compound & system & functional & remark & result \\
\hline
polar orthorhombic (Pca21) Hf$_{0.5}$Zr$_{0.5}$O$_{2}$ with Y on 6.25% of the cation sites and P on 6.25% of the cation sites & fully relaxed, one Hf$_{14}$Zr$_{14}$Y$_{2}$P$_{2}$O$_{64}$ SQS, lowest unconstrained polarization switching pathway found for 32 f.u. & r²SCAN+rVV10 & not checked against measurements; may be too low & ferroelectric switching barrier 105.4 meV per formula unit \\
ZrO$_{2}$ in the polar orthorhombic Pca2_1 structure with N substituted on 1.56% and Cl on 1.56% of the anion sites & Zr$_{32}$O$_{62}$NCl simulation cell under stress-free conditions, homogeneous 180° switching with the roles of the ferroelectric and spacer layers reversed & r²SCAN & not checked against measurements; another path to the same state is lower & ferroelectric switching barrier 69.8 meV per formula unit \\
Sc-doped polar orthorhombic HfO$_{2}$ (Pca2₁) with Sc on 12.5% of cation sites and charge-compensating vacancies on 3.12% of O sites & (111) film, -2% biaxial strain, one Hf$_{28}$Sc$_{4}$O$_{62}$ SQS, lowest-barrier unconstrained switching path found, 32 f.u. & LDA & not checked against measurements & ferroelectric switching barrier 22.3 meV per formula unit \\
wurtzite ZnO with Be on 25% of the cation sites & (0001) film at 0% biaxial strain, one quasi-random Zn36Be12O48 cell, lowest unconstrained path found for polarization reversal in 48 formula units & r²SCAN+rVV10 & not checked against measurements & ferroelectric switching barrier 52.4 meV per formula unit \\
o-HfO$_{2}$ (Pca21) with 12.5 cation % Y filled layer by layer into adjacent cation planes stacked along [001] and compensating vacancies at 3.12% of the O positions & zero stress, Hf$_{28}$Y$_{4}$O$_{62}$ supercell, homogeneous switching via Pbcm with O atoms crossing the cation planes & PBEsol & not checked against measurements; a more distorted form of the stress-free polar phase is lower; includes an atom's hop to another site & ferroelectric switching barrier 169.2 meV per formula unit; energy difference between the reversed and initial states at fixed dopant positions 18.6 meV per formula unit; half the switched polarization along c 71.2 μC cm⁻² \\
oxygen-doped wurtzite AlN (6.25% of the anion sites) with 2.08% compensating cation vacancies & (0001) film at 0% biaxial strain, Al47N45O3 cell, lowest unconstrained path found for polarization reversal in 48 formula units & LDA & not checked against measurements & ferroelectric switching barrier 85.0 meV per formula unit \\
polar orthorhombic (Pca21) HfO$_{2}$ with La on 3.12% of the cation sites and P on 3.12% of the cation sites & fully relaxed, one Hf$_{30}$LaPO$_{64}$ SQS, lowest unconstrained polarization switching pathway found for 32 f.u. & r²SCAN+rVV10 & not checked against measurements & ferroelectric switching barrier 28.3 meV per formula unit \\
(Zn, Hf)-codoped w-GaN with Zn on 8.33% and Hf on 8.33% of cation sites & (0001) epitaxial film, biaxial strain of +2%, alloy modelled by one Ga$_{40}$Zn$_{4}$Hf$_{4}$N$_{48}$ SQS, spatially uniform P reversal passing through hexagonal BN-like layers & PBEsol & not checked against measurements & ferroelectric switching barrier 341.2 meV per formula unit; energy difference between the reversed and initial states at fixed dopant positions -1.1 meV per formula unit; half the switched polarization along c 118.8 μC cm⁻² \\
(Ca, Ti)-codoped w-AlN with Ca on 8.33% and Ti on 8.33% of cation sites & (0001) film, 0% biaxial strain, one Al$_{40}$Ca$_{4}$Ti$_{4}$N$_{48}$ SQS, lowest-barrier unconstrained switching path found, 48 f.u. & r²SCAN+rVV10 & not checked against measurements & ferroelectric switching barrier 82.1 meV per formula unit \\
polar orthorhombic (Pca21) HfO$_{2}$ with Sc on 6.25% of the cation sites and P on 6.25% of the cation sites & stress-free, single Hf$_{28}$Sc$_{2}$P$_{2}$O$_{64}$ special quasirandom structure, collective polarization reversal through the nonpolar tetragonal intermediate & HSE06 on r²SCAN+rVV10 geometries & not checked against measurements; the path passes a structure below both polar states; the tetragonal structure is distorted & ferroelectric switching barrier 26.3 meV per formula unit \\
polar orthorhombic (Pca21) HfO$_{2}$ with Y on 6.25% of the cation sites and W on 3.12% of the cation sites & stress-free, single Hf$_{29}$Y$_{2}$WO$_{64}$ special quasirandom structure, collective polarization reversal through the nonpolar tetragonal intermediate & r²SCAN & not checked against measurements & ferroelectric switching barrier 61.8 meV per formula unit; energy difference between the reversed and initial states at fixed dopant positions -6.4 meV per formula unit; half the switched polarization along c 50.9 μC cm⁻² \\
polar orthorhombic (Pca21) HfO2 with Ho on 6.25% of the cation sites and compensating vacancies on 1.56% of the O sites & stress-free, one quasi-random Hf30Ho2O63 cell, uniform polarization reversal with oxygen crossing the cation planes, through Pbcm & PBEsol & not checked against measurements & ferroelectric switching barrier 164.4 meV per formula unit; energy difference between the reversed and initial states at fixed dopant positions 2.9 meV per formula unit; half the switched polarization along c 67.0 μC cm⁻² \\